{"formula": "magnesium metavanadate (MgV2O6)", "sg": "C2/m", "case": "-0.8% (001) biaxial strain", "xc": "DFT-PBEsol", "long-wavelength refractive index (mean over directions)": 2.030}
{"formula": "Cs1 Cu3 S2", "sg": "P-3m1", "xc": "DFT-PBEsol", "long-wavelength refractive index (mean over directions)": 2.318}
{"formula": "ordered Zn0.5Cd0.5Te", "sg": "Pmn2_1", "xc": "PBEsol+U", "remark": "doubtful", "long-wavelength refractive index (mean over directions)": 2.978}
{"formula": "Ca1 Ga2 N4 Si1", "sg": "I-42m", "xc": "DFT-PBEsol", "long-wavelength refractive index (mean over directions)": 2.411, "birefringence (extraordinary less ordinary index)": -0.041}